[rev-vdW-DF2//r2SCAN+rVV10] clean Cu(111) surface, AlCl3 adsorbed, cell footprint 0.88 nm² (remark: this method missed its lab check on desorption): ΔE_ads for the molecularly adsorbed state (negative = stable) = -1.23 eV
[rev-vdW-DF2//r2SCAN+rVV10] β-Si₃N₄(0001) with 6.0 Si-H/nm² and 6.0 NH/nm², HfCl4 adsorbed, cell footprint 1.50 nm² (remark: not checked against measurements): ΔE_ads for the molecularly adsorbed state (negative = stable) = -0.56 eV
[r2SCAN+rVV10] amorphous Ta2O5 with 4.7 OH per nm², tetrakis(dimethylamido)hafnium adsorbed on a full inhibitor layer of butylphosphonic acid (bound by BuPO3H2 + OH* → PC4H10O3* + H2O; 4.7 per nm²), less one molecule per cell,, 1.27 nm² cell (remark: not checked against measurements; one patch of a glass that a learned potential made; the reference layer relaxed to a lower form; the slab has a lower form): ΔE_ads for the molecularly adsorbed state (negative = stable) = -0.90 eV
[r2SCAN+rVV10] W native oxide, modeled as a-WO₃ with 4.1 OH/nm², tricarbonyl(2,3-dimethylbutadiene)ruthenium adsorbed, cell footprint 1.46 nm² (remark: not checked against measurements; one patch of a glass that a learned potential made): ΔE_ads for the molecularly adsorbed state (negative = stable) = -0.84 eV